Within r²SCAN+rVV10, a free-standing (100) film of 6 cation layers cut from antipolar orthorhombic (Pbca) ZrO2 (indexed on a 10.1 × 5.3 × 5.1 Å cell, in-plane lattice relaxed, with areas as cut, bare) (remark: not checked against measurements; the k-mesh can miss a band edge) is found to have an E_vac − E_CBM(bulk) averaged over both faces of 3.52 eV.
Within HSE06 on r²SCAN+rVV10 geometries, a freestanding (001)-oriented tetragonal HfO2 (P42/nmc) thin film with a thickness of 6 cation layers (hkl in the 3.6 × 3.6 × 5.2 Å cell setting, 1×2 surface supercell, pristine surfaces) (remark: not checked against measurements; it may have no barrier to the lower form; only metastable; the k-mesh can miss a band edge) is found to have an E_vac − E_CBM(bulk) averaged over both faces of 2.80 eV.
a free-standing (100) film of 6 cation layers cut from monoclinic (P21/c) Hf0.5Zr0.5O2 (Hf and Zr in alternate planes, with 1 HCl taken up on each face per 27 Å² cell) was studied in r²SCAN+rVV10 (remark: not checked against measurements; sensitive to the arrangement of H; the k-mesh can miss a band edge), where its bulk-referenced EA on the higher-vacuum-level side of the slab equals 4.45 eV and its electron affinity from the bulk CBM at the surface with the lower vacuum level equals 4.41 eV.
Within one-shot HSE06 on r²SCAN+rVV10 orbitals and geometries, a free-standing (10-10) film of 6 cation layers cut from wurtzite (P63mc) GaN (2×1 cell, with 1 NH3 taken up on each face per 33 Å² cell) (remark: not checked against measurements; sensitive to the arrangement of H; the k-mesh can miss a band edge) is found to have an E_vac − E_CBM(bulk) averaged over both faces of 2.79 eV.
Within HSE06 on r²SCAN+rVV10 geometries, free-standing TiO2 in the rutile structure (P42/mnm, (110) slab, thickness = 4 cation layers) (without adsorbed species) (remark: not checked against measurements; the k-mesh can miss a band edge) is found to have an E_vac − E_CBM(bulk) averaged over both faces of 4.83 eV.
Within r²SCAN+rVV10, a freestanding AlN thin film with (0001) orientation and 10 cation layers derived from the wurtzite structure (P63mc) (2×2 supercell, 3 F⁻ adsorbed on the positive surface and as many H⁺ on the negative surface per 33 Å² cell) (remark: not checked against measurements; sensitive to the arrangement of H; the k-mesh can miss a band edge) is found to have an EA (bulk band edge, positive polar face) of 5.29 eV and an electron affinity from the bulk CBM at the negative polar surface of -1.22 eV.
Within r²SCAN+rVV10, a free-standing (01-11) film of 6 cation layers cut from hexagonal (P-3m1) La2O3 (3.9 × 3.9 × 6.1 Å cell setting, 2×1 lateral supercell, uptake of 3 HCl per 55 Å² of each surface) (remark: not checked against measurements; sensitive to the arrangement of H; the k-mesh can miss a band edge) is found to have a bulk-referenced EA on the higher-vacuum-level side of the slab of 3.26 eV and an electron affinity from the bulk CBM at the surface with the lower vacuum level of 3.22 eV.
a free-standing (001) film of 4 cation layers cut from θ (C2/m) Al2O3 (indexed on a 11.8 × 2.9 × 5.6 Å cell, bare) was studied in HSE06 on r²SCAN+rVV10 geometries (remark: not checked against measurements; it may have no barrier to the lower form; only metastable; the k-mesh can miss a band edge), where its E_vac − E_CBM(bulk) averaged over both faces equals 1.85 eV.
Within r²SCAN+rVV10, a free-standing (001) film of 6 cation layers cut from β (C2/m) Ga2O3 (indexed on a 12.2 × 3.0 × 5.8 Å cell, 2×1 cell, with 1 NH3 taken up on each face per 37 Å² cell) (remark: not checked against measurements; sensitive to the arrangement of H; the k-mesh can miss a band edge) is found to have an E_vac − E_CBM(bulk) averaged over both faces of 3.76 eV.
Within r²SCAN+rVV10, a freestanding ZnO thin film with (10-10) orientation and 6 cation layers derived from the wurtzite structure (P63mc) (2×1 cell, with 1 × (O replaced by 2 Cl) on each face per 34 Å² cell) (remark: not checked against measurements; the k-mesh can miss a band edge) is found to have an E_vac − E_CBM(bulk) averaged over both faces of 5.96 eV.